crystal, symmetry, case, method, remark, result
B-tantalum pentoxide, -, interstitial argon (Ar_i), r²SCAN, this charge state isn't settled, Bader charge of the Ar atom in charge state +4 0.01 e
o-hafnium oxide, Pca2_1, interstitial argon (Ar_i), r²SCAN, -, Bader charge of the Ar atom in charge state +4 -0.01 e; Bader charge of the Ar atom in charge state 0 -0.04 e; Bader charge of the Ar atom in charge state -1 -0.05 e; Bader charge of the Ar atom in charge state -2 -0.05 e
diamond (carbon), -, interstitial argon (Ar_i), r²SCAN, -, Bader charge of the Ar atom in charge state +2 0.07 e; Bader charge of the Ar atom in charge state +1 -0.10 e; Bader charge of the Ar atom in charge state 0 -0.13 e